Calculated properties

crystal, system, theory, remark, quadrupole coupling C_Q of ⁶⁷Zn [MHz]
InGaZnO4 quenched into the amorphous state at 3 K ps⁻¹, "Zn atom (bonded to 4 O at 1.91 to 2.03 Å), quenched, defect-free, sample ID 4", r2SCAN with semicore states, such values missed their lab check; a learned potential made the glass, -23.5